{"compound": "gaseous Sc(iPr-fmd)3", "system": "iPr-fmd: N,N'-diisopropylformamidinato", "method": "PBE0-D3(BJ)", "Sc-N distance (centre to ligand) [Å]": 2.201, "intrinsic atomic orbital charge on the central Sc [e]": 1.35, "Bader charge on the central Sc [e]": 2.12}
{"compound": "the gas-phase dissociative electron attachment e⁻ + SnMe3(SMe) → SnMe3⁻ + SMe", "method": "ωB97M-V//ωB97X-D3(BJ)", "remark": "not checked against measurements", "thermochemical threshold energy at 0 K [eV]": 1.52}
{"compound": "wz-AlN with Hf and compensating vacancies on 6.25% and 2.08% of the cation lattice sites, respectively", "system": "(0001) film, equibiaxial strain -3%, one SQS realization, cell contents Al44Hf3N48", "method": "r2SCAN+rVV10", "remark": "not checked against measurements", "static permittivity perpendicular to c (at fixed strain)": 7.98, "static permittivity along c (at fixed strain)": 9.49}
{"compound": "clean Cu(111)", "system": "reaction Hf(NMe2)4 → C8H23HfN4* + H* (by C-H scission; Hf(NMe2)4 = tetrakis(dimethylamido)hafnium) at a full inhibitor layer of butylphosphonic acid (bound by BuPO3H2 → PC4H10O3* + ½ H2; 5.4 per nm²), 1.48 nm² surface unit cell, gas-phase pressure of 10 Pa", "method": "transition-state theory on rev-vdW-DF2//r2SCAN+rVV10", "remark": "not checked against measurements; a surface atom is drawn up, over an unknown barrier; from a constrained structure, not a true saddle; with estimated vibrations", "log10 of the rate constant of the reaction from the adsorbed state in s⁻¹ (250 °C)": -24.6}
{"compound": "thermal ALD of CoSi2 on Si-terminated CoSi2(111) from Co(iPr-amd)2, then SiH4, then H2", "system": "doses: 10 Pa for 2 s then 100 Pa for 10 s then 100 Pa for 10 s, with 5 s purges, iPr-amd: N,N'-diisopropylacetamidinate", "method": "a mean-field microkinetic model on optB88-vdW//rev-vdW-DF2 (worse than guessing on published processes)", "remark": "this model missed its lab check; growth from the precursor alone may be false; the precursor already loosens a ligand as it lands; the model has no sink for the precursor's carbon, so any that stays limits growth; saturation is unsure, as dense layers rebuild the surface; no growth of CoSi2, with solid Si3N4 favoured; that may be false, as this functional puts deposition too far uphill", "net Co growth per cycle (200 °C) [atoms/nm²]": 0.00, "net Si growth per cycle (200 °C) [atoms/nm²]": 0.00}
{"compound": "the reaction CoCl2* + B* → CoCl* + BCl* on Co(0001)", "method": "optB88-vdW//rev-vdW-DF2", "remark": "the same calculation in rev-vdW-DF2 missed its lab check; the saddle is only one stage's, and another may be higher; a lower path, on which other bonds change too, may exist; DFT didn't follow the whole path", "activation barrier from the separately adsorbed reactants [eV]": 0.42}
{"compound": "bare TiN(100)", "system": "reaction [C4H7O]* + MoOCl4 → Cl* + [C4H7O]MoOCl3* at a full inhibitor layer of butanal (bound by butanal → C4H7O* + ½ H2; 5.6 per nm²), 1.78 nm² cell", "method": "rev-vdW-DF2//r2SCAN+rVV10", "remark": "not checked against measurements", "reaction energy (from the separated reactants to the adsorbed products) [eV]": -0.33}
{"compound": "β-trisilicon tetranitride", "space_group": "P6_3/m", "system": "O(N)–Mg(Si), charge +1, spin 1, on the N site with 3 Si at a mean 1.74 Å, about C1 symmetry, nucleus: N with 3 Si at 1.74 to 1.77 Å, 2.84 Å from the atom with the most spin", "method": "DD-PBE0 on HSE06 geometries", "isotropic ¹⁴N hyperfine coupling a [MHz]": 3.42, "axial ¹⁴N hyperfine coupling b (A∥ = a + 2b) [MHz]": 2.76, "quadrupole coupling eQVzz/h of ¹⁴N [MHz]": -1.37, "net spin on the atom (in its Voronoi cell) [electrons]": 0.096}
{"compound": "substitutional H at a top-layer Si site of the Si-terminated C54-TiSi2(111) surface", "system": "axes a < b < c, H sits at the side of the vacancy, whose formation is included", "method": "rev-vdW-DF2", "remark": "this method missed its lab check on pure metals; the clean surface is partly reconstructed", "substitution energy (H taken from gaseous ½ H2, Si returned to solid Si) [eV]": 0.13, "segregation energy (from the like site 4.4 Å deep, negative if this site is favored) [eV]": -1.74}
{"compound": "Si (elemental silicon)", "space_group": "Fd-3m", "system": "brittle cleavage along a (111) sheet of Sn solutes occupying Si lattice sites, Sn areal density 1.95 nm⁻², i.e. 1 per 4 in-plane primitive cells, uncharged cell, interlayer spacing 2.36 Å at the cut", "method": "r2SCAN meta-GGA", "remark": "on a k-mesh that may miss the band edges", "calculated band gap (at a rigid opening of 2.2 Å) [eV]": 0.25}
{"compound": "amorphous GaZnO_x (Ga/Zn = 2/1)", "system": "O atom (neighbours Ga at 1.80 Å (which has 4 O), Ga at 1.90 Å (6 O), Zn at 1.99 Å (4 O)), pristine, quenched model 2", "method": "r2SCAN meta-GGA", "remark": "not checked against measurements; a learned potential made the glass", "initial-state O 1s binding-energy shift (relative to its element's mean in the defect-free film) [eV]": -0.57}
{"compound": "amorphous indium gallium zinc oxide with an atomic ratio of In:Ga:Zn = 4:2:3", "system": "Ga atom (bonded to 6 O; to 5 O without the defect; 2.50 Å from the defect) at interstitial H (charge +1; as a hydroxyl; nearest metals Ga at 2.5 Å, In at 2.5 Å, In at 2.6 Å, Ga at 2.7 Å and In at 2.8 Å)", "method": "r2SCAN meta-GGA", "remark": "not checked against measurements; a learned potential made the glass; without the cell's charged background, about 0.2 eV higher per unit of positive charge; with the core hole its sign may differ", "initial-state Ga 1s binding-energy shift (relative to its element's mean in the defect-free film) [eV]": -0.04, "initial-state Ga 1s binding-energy shift (relative to the same atom without the defect) [eV]": 0.08}
{"compound": "Mg-doped wurtzite ZnO with Mg on 33.3% of cation sites", "system": "(0001) film, equibiaxial strain -2%, one SQS realization, cell contents Zn32Mg16O48", "method": "r2SCAN+rVV10", "remark": "this method missed its lab check", "optical permittivity perpendicular to c": 3.64, "optical permittivity along c": 3.75}
{"compound": "CH3NH adsorbed on the Al-terminated Al3Ta(110) surface", "method": "rev-vdW-DF2", "net Bader charge on the adsorbate [e]": -0.90, "work function change on adsorption (one adsorbate per 1.4 nm²) [eV]": -0.28, "highest harmonic wavenumber of the adsorbate [cm-1]": 3325}
{"compound": "a-InGaZnO4 (cooling rate 3 K/ps)", "system": "Ga atom (bonded to 5 O; to 4 O without the defect; 3.60 Å from the defect) at an O vacancy (charge 0; the missing O was bonded to 2 Ga and 1 Zn; nearest metals Zn at 1.4 Å, Ga at 1.6 Å, Ga at 2.6 Å, Ga at 3.2 Å and Zn at 3.5 Å)", "method": "r2SCAN meta-GGA", "remark": "such values missed their lab check; a learned potential made the glass", "quadrupole coupling C_Q of ⁷¹Ga [MHz]": 18.8, "field-gradient asymmetry η": 0.73}
{"compound": "Rh2B", "space_group": "Pnma", "system": "r2SCAN structure, axes b < a < c", "method": "r2SCAN + Boltzmann transport with a constant mean free path", "remark": "this method missed its lab check; the bands' parts of the mean Hall coefficient nearly cancel, so unequal scattering could change even its sign", "apparent carrier density from the size of the mean Hall coefficient at 295 K [×10²² cm⁻³]": 16.5, "Hall mobility at 295 K per nm of mean free path [cm²/(V s)]": 0.304}